Simulation summary

Crystal; Symmetry; System; Theory; Remark; Result
double perovskite Ba2MgO6Te; -; barium-site scandium (ScBa), 1 in 8; r2SCAN; -; "a-axis lattice constant 8.150 angstrom; avg. dopant–NN distance (12 neighbors) 2.740 angstrom; change in average atomic volume 0.444 %"
AuCu6Ga; Amm2; -; PBEsol; -; "a-axis lattice constant 4.241 angstrom; length of lattice vector b 5.218 angstrom; c 9.030 angstrom; crystallographic density Dx 10.77 g/cm³; average distance from each atom to its closest neighbor 2.563 angstrom; average nearest-neighbor distance around Au (CN = 12) 2.620 angstrom"
AlPt3; P4/mbm; aluminum-site ruthenium (RuAl), 1 in 8; PBEsol; -; "a-axis lattice constant 5.486 angstrom; c 7.757 angstrom; avg. dopant–NN distance (10 neighbors) 2.738 angstrom; change in average atomic volume 0.213 %"
FeGa2Ni; P4/mmm; -; r2SCAN; -; "a-axis lattice constant 4.001 angstrom; c 2.928 angstrom"
Ir2O8RuW; Cmm2; -; r2SCAN; -; "a-axis lattice constant 6.450 angstrom; length of lattice vector b 6.557 angstrom; c 6.206 angstrom"
CoRh3; P63/mmc; rhodium-site platinum (PtRh), 1 in 18; r2SCAN; -; "a-axis lattice constant 5.344 angstrom; c 4.301 angstrom; avg. dopant–NN distance (12 neighbors) 2.675 angstrom; change in average atomic volume 0.476 %"
BaCoO5Ru; C2/c; -; r2SCAN; doubtful; "a-axis lattice constant 6.769 angstrom; length of lattice vector b 9.434 angstrom; c 7.364 angstrom; crystallographic density Dx 5.740 g/cm³; average distance from each atom to its closest neighbor 1.958 angstrom; cell angle beta (conventional cell) 111.8 degrees"
L12 Ni3Fe; Pm-3m; Pd substituting for Fe, 1 in 8; r2SCAN; -; "a-axis lattice constant 3.526 angstrom; avg. dopant–NN distance (12 neighbors) 2.539 angstrom; change in average atomic volume 1.086 %"
BaCa3Ir; R-3m; -; r2SCAN; -; "a-axis lattice constant 8.041 angstrom; c 9.833 angstrom"
In2N7Sc2Y3; Imm2; indium-site lead (PbIn) (site 2 of 2), 1 in 4; r2SCAN; -; "a-axis lattice constant 3.358 angstrom; length of lattice vector b 4.767 angstrom; c 23.37 angstrom; avg. dopant–NN distance (6 neighbors) 2.404 angstrom; change in average atomic volume 1.509 %"
Cu3Sn; P63/mmc; W substituting for Cu, 1 in 18; r2SCAN; -; "a-axis lattice constant 5.557 angstrom; c 4.283 angstrom; avg. dopant–NN distance (12 neighbors) 2.739 angstrom; change in average atomic volume 2.085 %"
Zr3Al2O; P4132; S substituting for O, 1 in 4; r2SCAN; -; "a-axis lattice constant 7.466 angstrom; avg. dopant–NN distance (6 neighbors) 2.475 angstrom; change in average atomic volume 4.048 %"
HgZnSe2; Pmn21; -; PBEsol; -; "a-axis lattice constant 4.139 angstrom; length of lattice vector b 8.344 angstrom; c 5.896 angstrom; crystallographic density Dx 6.914 g/cm³; average distance from each atom to its closest neighbor 2.492 angstrom; average nearest-neighbor distance around Hg (CN = 4) 2.647 angstrom"
La2MnRh3Sb4; C222; Co substituting for Rh (5-fold site), 1 in 9; r2SCAN; -; "a-axis lattice constant 6.435 angstrom; length of lattice vector b 6.445 angstrom; c 10.62 angstrom; avg. dopant–NN distance (5 neighbors) 2.508 angstrom; change in average atomic volume -0.927 %"
Cu3S4V; I-42m; -; r2SCAN; -; "a-axis lattice constant 5.239 angstrom; c 10.33 angstrom"
delafossite CoO2Pd; -; palladium-site rhodium (RhPd), 25% Rh; r2SCAN; -; "a-axis lattice constant 2.812 angstrom; c 17.78 angstrom; avg. dopant–NN distance (2 neighbors) 1.991 angstrom; change in average atomic volume -0.803 %"
HfZrInAl; P4mm; -; r2SCAN; -; "a-axis lattice constant 3.054 angstrom; c 8.687 angstrom"
Ge2LaNiRu; I-4m2; -; r2SCAN; -; "a-axis lattice constant 4.098 angstrom; c 10.78 angstrom"
NbRh; P4/mmm; niobium-site rhenium (ReNb), 1 in 16; r2SCAN; -; "a-axis lattice constant 2.846 angstrom; c 3.843 angstrom; avg. dopant–NN distance (12 neighbors) 2.735 angstrom; change in average atomic volume -0.417 %"
Pd2NiSn4; R-3m; Ga substituting for Sn (7-fold site), 1 in 16; r2SCAN; -; "a-axis lattice constant 4.177 angstrom; c 27.72 angstrom; avg. dopant–NN distance (7 neighbors) 2.798 angstrom; change in average atomic volume -1.401 %"
monazite-type LaO4V; -; vanadium-site niobium (Nb_V), 1 in 4; HSE06; -; "a-axis lattice constant 6.794 angstrom; length of lattice vector b 7.318 angstrom; c 8.295 angstrom; avg. dopant–NN distance (4 neighbors) 1.841 angstrom; change in average atomic volume 1.729 %"
C40 CrSi2; -; silicon-site molybdenum (MoSi), 1 in 18; r2SCAN; -; "a-axis lattice constant 4.413 angstrom; c 6.344 angstrom; avg. dopant–NN distance (10 neighbors) 2.564 angstrom; change in average atomic volume 2.486 %"
Ba2Hf3O8; C2/m; oxygen-site sulfur (SO) (site 1 of 3), 1 in 16; HSE06; -; "a-axis lattice constant 12.40 angstrom; length of lattice vector b 6.598 angstrom; c 5.574 angstrom; avg. dopant–NN distance (3 neighbors) 2.628 angstrom; change in average atomic volume 3.029 %"
Ag2HgSnS4; Pmn21; V substituting for Sn, 1 in 4; r2SCAN; -; "a-axis lattice constant 8.013 angstrom; length of lattice vector b 7.155 angstrom; c 6.766 angstrom; avg. dopant–NN distance (4 neighbors) 2.230 angstrom; change in average atomic volume -2.014 %"